DFT results

Task: estimate the RPBE//rev-vdW-DF2 result for the reaction Ti(N(CH3)2)Cl2* → Ti(N(CH3)2)Cl* + Cl* on Al-terminated γ-TiAl(110) (remark: this method puts whole depositions too far uphill; may include the slab's own magnetism).
Answer: ΔE_rxn (species adsorbed separately) 0.28 eV

Q: What does rev-vdW-DF2 give for the reaction NHNH* → NHN* + H* on Ru(10-15) (remark: not checked against measurements)?
A: The ΔE_rxn (species adsorbed separately) is -0.47 eV.

Task: estimate the r2SCAN on r2SCAN+rVV10 geometries result for the reaction In-O + H2O → In-OH + H-O of one molecule with one In-O bond in amorphous-phase In₂O₃ (3 typical bonds, averaged) (remark: the same calculation in r2SCAN+rVV10 missed its lab check on reaction energies; a learned potential made the glass; the search is unsure in glasses with a metal; many such bonds gave no path; at some sites the attacked bond doesn't fully break; at some sites it includes a lasting rearrangement of the glass).
Answer: energy of reaction from the separated gas molecule and glass, negative when energetically favored 0.83 eV

Task: estimate the optB88-vdW//rev-vdW-DF2 result for the reaction Rh(Me-amd)* + H* → Rh* + HMe-amd* on Si-terminated MnP-type RhSi(011) (axes b < a < c) (HMe-amd: N,N'-dimethylacetamidine, Me-amd: N,N'-dimethylacetamidinate) (remark: this method puts whole depositions too far uphill).
Answer: ΔE_rxn (species adsorbed separately) 0.50 eV